{"compound": "ordered Sn0.25Ge0.75O2", "space_group": "No. 3", "system": "+2% [001] uniaxial strain", "method": "PBEsol", "volume [Å³/atom]": 10.0}
{"compound": "ordered PbZr0.5Ti0.5O3", "space_group": "No. 99", "system": "(110) biaxial strain, ε = +2.4%", "method": "r2SCAN", "hole effective mass (harmonic mean over directions) [m₀]": 0.566}